Calculated properties

Pb₂Zn₃S₅ in R3m; M06-HF; theoretical Eg (direct) 6.431 eV